Simulation summary

atomic fluorine (one atom) on freestanding 1L 1H-WS2 with one vacancy in the top S sublayer by r2SCAN+rVV10 (remark: r2SCAN+rVV10 missed the one such barrier measured; bonds of the sheet break open) => energy relative to the free atom (at the transition state for passing through) 2.01 eV, energy relative to ½ F2 (at the transition state for passing through) 2.85 eV, energy relative to an adatom on the pristine sheet (at the transition state for passing through) 3.32 eV